| formula | symmetry | case | theory | result |
|---|---|---|---|---|
| InN0.067Sb0.933 | F-43m, no. 216 | random mixed crystal | r2SCAN+rVV10 | formation energy from the elements -0.15 eV atom⁻¹ |
| CaZnGe | P-6m2, no. 187 | (10-10)-oriented surface, 3 Ca termination above ZnGe2 | r2SCAN meta-GGA | electron work function 2.54 eV |
| Ga2SbSe4 | P4/nnc, no. 126 | I_Se, growth conditions giving the lowest defect formation energy | r2SCAN+rVV10 with HSE06 band edges | formation energy at the VBM for charge state +1 0.23 eV; formation energy at the VBM for charge state -1 4.04 eV; formation energy at the VBM for charge state -2 5.56 eV; formation energy at the VBM for charge state -3 7.11 eV |
| inverse perovskite Sc3AlN | - | V_Sc (q = 0), scandium-rich environment | r2SCAN meta-GGA | E_f 2.44 eV |